Simulation summary

crystal & symmetry & system & functional & remark & result & measured \\
\hline
Na$_2$CdGeO$_4$ & I$\bar{4}$ & - & r2SCAN & without LO-TO splitting & highest phonon wavenumber at q = 0 (without LO–TO splitting) 740 cm⁻¹ & - \\
Sn$_3$Pt$_2$S$_{10}$ & C2/m & Cl on the S site (Cl$_\text{S}$) (site 1 of 5), 1 out of 30 & HSE06+D3(BJ) & - & calculated largest E$_g$ near the Fermi energy 1.911 eV; calculated energy gap between occupied and unoccupied states 0.000 eV & - \\
RhCo5Ni2 & Pmmn & (100) surface, 6.0 Å film & HSE06 & - & calculated band-gap energy 0.00 eV & - \\
Pt$_3$Ni$_5$ & R3m & - & PBEsol & - & net spin moment 0.53 μ_B/atom & - \\
YNpH$_4$ & P4/mmm & - & r²SCAN+SOC & - & density of states N(E) averaged over approximately E$_F$ ± 0.4 eV 0.369 states/eV per atom; maximum atom-resolved spin moment 3.534 Bohr magnetons; highest atom-resolved orbital moment m$_L$ in absolute value 1.724 Bohr magnetons & - \\
ordered Ga$_{0.2}$Al$_{0.8}$Sb & I$\bar{4}$m2 & (1 0 0) facet, 6.5 Å thick layer & TASK & - & calculated E$_g$ (direct) 1.022 eV & Ga0.2Al0.8Sb (alloy, F-43m): band gap = 1.49 eV (300 K, cast ingot, p-type 8.6e17 to 2.8e18 cm-3, optical) \\
ordered Hf$_{0.75}$Zr$_{0.25}$S$_2$ & - & Se on the S site (Se$_\text{S}$) (next to 2 Hf and 1 Zr) in a sheet, 1 out of 24 & PBEsol & - & E$_{vac}$ − E$_{CBM}$ 5.29 eV & - \\
HfSbTe & Immm & - & PBEsol & - & compression modulus 86 GPa & - \\